DFT results

DFT-r2SCAN gives KTi2CO2 (space group P63/mmc) a volumetric mass density of 4.30 g/cm³, an energy relative to competing phases of 47 meV per atom, a cohesive energy of 6.03 eV per atom and a density of states at the Fermi level of 0.22 per eV per atom.